Computed values

| compound | symmetry | case | method | remark | result | experimental value |
|---|---|---|---|---|---|---|
| Ta5NbC2N4 | Cm | uniaxial strain ∥ [001]: +3%, transverse dimensions constant | DFT-r2SCAN | - | mean NN distance 2.112 angstrom; shortest Ta–neighbor distance in the first coordination shell 2.062 angstrom; maximum distance from Ta to its first-shell neighbors 2.238 angstrom | - |
| FePb2TaSe6 | Fm-3m | - | LDA+U | - | average DOS within approximately ±0.2 eV of the Fermi level 0.450 states/eV per atom; spin polarisation in the vicinity of the Fermi level -40.06 %; largest local magnetic moment (spin contribution) 3.668 Bohr magnetons | - |
| HfZrO4 | I-4m2 | +4.5% shear strain between [110] and [001] | DFT-r2SCAN | - | energy difference ΔE with respect to the unstrained lattice 2.157 meV atom⁻¹; shearing stress 1.105 GPa | - |
| LaGa2 | P6/mmm | with the lattice vectors of SrGa2 | DFT-PBEsol | - | theoretical VBM–CBM gap 0.00 eV | unstrained LaGa2 (P6/mmm): band gap 0 eV (a metal, no gap) |
| Bi2AsSb3Se4Te5 | - | sheet, +2.4% uniaxial strain along a shortest lattice vector | HSE06@PBE | doubtful | E_vac − E_CBM 4.35 eV | - |
| PbSi5C3Ge3 | Pm | - | PET-OMat-S (machine-learned potential) | - | average volume per atom 16.6 Å³ per atom | - |
| SnHf3O8 | P3m1 | under biaxial strain of +0.5% in the (0001) plane | DFT (LDA) | - | theoretical VBM–CBM gap 3.85 eV | - |
| In2Al2S3Se | Pm | under biaxial strain of +0.75% in the (010) plane | DFT-PBEsol | doubtful | electron effective mass 0.35 m_0 | - |